Simulation summary

## AgInGeO4 (I-4, No. 82), neutral Ag antisite on the Ge site (AgGe), 28-atom host supercell, chemical potentials taken from the elemental phases
DFT-HSE06 results
remark: doubtful: it includes the strain energy of another functional's geometry
defect formation energy: 9.2 eV

## V6MoFe (Pm-3), neutral Mo vacancy, 32-atom cell, from the pure elements
PET-OMat-S (machine-learned potential) results
defect formation energy: 2.1 eV

## SrAgVTe3 (P21/m), neutral V-on-Te antisite (next to 1 Ag and 2 V), 24-atom cell, from the pure elements
DFT-r2SCAN results
defect formation energy: 2.6 eV

## Mn5Co3 (Cmmm, No. 65), neutral Mn-site vacancy (VMn) (site 2 of 3), in the cobalt-rich limit, using a cell of 32 atoms
DFT-PBEsol results
remark: doubtful: the cells may be in different spin or electronic states, so their differences needn't come from the stated change
defect formation energy: 1.1 eV